LAK ΔSCF on r2SCAN geometries gives an In atom (neighbours O at 2.08, 2.16, 2.20, 2.34 and 2.43 Å; H at 1.84 Å; nearest metal Ga at 3.19 Å; 1.84 Å from the defect) at an O vacancy holding one H (charge -1; as H on metal; the missing O was bonded to 1 In, 2 Ga and 1 Zn; nearest metals Zn at 2.1 Å, In at 2.2 Å, Ga at 2.2 Å, Ga at 2.8 Å and Zn at 3.1 Å) in amorphous In-Ga-Zn oxide (In:Ga:Zn = 1:4:1) (remark: not checked against measurements; a learned potential made the glass; it may ionize in a larger cell; metals trap two of the electrons, and in HSE06 such forms are almost never as stable as charge +1; without the cell's charged background, about 0.2 eV higher per unit of positive charge) an In 3d core-level binding energy shift relative to the In average in the defect-free film of -0.67 eV.
r2SCAN ΔSCF predicts that an In atom (neighbours O at 2.07, 2.13, 2.15, 2.17 and 2.17 Å; nearest metal Ga at 3.08 Å; 3.81 Å from the defect) at interstitial H (charge +1; as a hydroxyl; nearest metals Zn at 2.6 Å, In at 2.6 Å, In at 2.7 Å, Zn at 2.9 Å and Ga at 3.2 Å) in amorphous InGaZnO4 generated with a cooling rate of 270 K/ps (remark: not checked against measurements; a learned potential made the glass; includes a lasting rearrangement of the glass; without the cell's charged background, about 0.2 eV higher per unit of positive charge) has an In 3d core-level binding energy shift relative to the In average in the defect-free film of 0.36 eV.
HSE06 ΔSCF gives an In atom (bonded to 5 O at 2.04 to 2.46 Å; 2.9 Å from the defect's centre; 1.0 Å into the amorphous InGaZnO4 from the interface) at an O vacancy with added H (charge +3; 1.6 Å into the amorphous InGaZnO4 from the interface) in a stack of amorphous InGaZnO4 capped with amorphous Al2O3 (remark: atoms' shifts narrowly missed their lab check; one small model of the interface; includes a wider rearrangement of the stack; an unsure alignment; atoms move off their sites; the passivant doesn't stay bonded at the defect) an In 3d chemical shift relative to the same atom in the absence of the defect of 0.63 eV.
r2SCAN ΔSCF gives a pair made of an In atom occupying a Hf lattice site and an O vacancy (InHf–VO) in monoclinic HfO2 (charge -3, on the O site with 3 Hf at 2.04 to 2.14 Å, atom: In with 4 O at 2.14 to 2.77 Å, part of the defect) (remark: such values missed their lab check, which had only other elements) an In 3d BE shift referenced to the indium-on-hafnium defect with charge -1 of -1.02 eV, an In 3d BE shift due to initial-state effects, relative to the In-on-Hf defect at q = -1 of -0.25 eV and a final-state contribution to the In 3d core-level shift relative to In on the Hf site in charge state -1 of -0.77 eV.